First-principles data

Formula, Space group, Case, Functional, Remark, Result
rhombohedral Tl2MnSnCl6, "R-3, #148", -, HSE06, not the ground state, net moment 0.50 μB per atom
tetragonal SrTaNO2, "P4mm, #99", "S atom occupying a N lattice site, 1 in 6", r2SCAN, -, substitution energy 0.33 eV
tetragonal CaCoSi, "P4/nmm, #129", "Au atom occupying a Co lattice site, 1 in 8", mBEEF, doubtful: it includes the strain energy of another functional's geometry, substitution energy 0.35 eV
rhombohedral BaSrCuGe, "R3m, #160", "(11-20) facet, 4.3 Å film", r2SCAN+rVV10, -, surface energy 0.67 J/m²
rhombohedral ThFeH6, "R-3m, #166", "Lu atom occupying a Th lattice site, 1 in 4", HSE06, -, calculated widest gap near the Fermi level 1.458 eV; calculated gap between filled and empty levels 0.000 eV; net spin moment of the cell 1 μB; largest spin moment on one atom 0.491 μB
rhombohedral Pb3Sn2Se4Te, "R3m, #160", "(11-20) facet, 4.3 Å film", r2SCAN, -, ionization potential 4.83 eV
BaAuFeF6, C2, -, r2SCAN, doubtful: two programs disagree under PBEsol, volume 17.2 Å³ per atom
orthorhombic BeZnS2, "Pmc2_1, #26", -, PBEsol, -, bulk modulus 87 GPa
geikielite (MgTiO3), "R-3, #148", "Fe atom occupying a Ti lattice site, 1 in 8", HSE06, "doubtful: the run may have ended in a false, metastable or unconverged electronic or spin state", net spin moment of the cell 2 μB; largest spin moment on one atom 2.097 μB
monoclinic LaIn2BiSe4, "P2/m, #10", "S atom occupying a Se lattice site (next to 2 Bi, 3 In and 1 La), 1 in 16", r2SCAN, "doubtful: the cells may differ in a second way, such as a distortion that only some of them made, so their differences needn't come from the stated change", calculated widest gap near the Fermi level 0.425 eV; calculated gap between filled and empty levels 0.425 eV
ZrTi3C2S2, P3m1, "(11-20) surface, 8.1 Å film", MS-B86bl, doubtful: it includes the strain energy of another functional's geometry, surface energy 2.18 J/m²
KTlSe3, Cmc21, "(110) surface, 18.0 Å film", HISS+SOC, -, calculated band gap 1.60 eV
HfNi2Si2, I4/mmm, -, r2SCAN+rVV10, -, density of states within about 0.4 eV of the Fermi level 0.535 states/eV per atom
tetragonal Ru2PtNiAl4, "P4/mmm, #123", "(110) facet, 10.6 Å film", HSE12, doubtful, density of states within about 0.2 eV of the Fermi level 0.255 states/eV per atom
Ti3Pd2Al2, R-3m, -, OFR2, -, density of states within about 0.4 eV of the Fermi level 0.615 states/eV per atom; spin polarisation near the Fermi level 18.32 %; largest spin moment on one atom 1.153 μB
tetragonal Ti5MoCu2, "I4/mmm, #139", "(100) facet, 11.1 Å film", PBEsol, -, work function 4.28 eV